Calculated properties

Formula, Symmetry, Case, Theory, Result
Y8GaGe3Te4, R-3m, "neutral Ga-on-Ge antisite, 32-atom cell", hybrid DFT (HSE06), average DOS within approximately ±0.4 eV of the Fermi level 0.351 states/eV per atom
ZnIn5Te8, C2, "neutral In vacancy (site 2 of 4), 28-atom cell, from the pure elements", DFT (PBEsol), formation energy 0.54 eV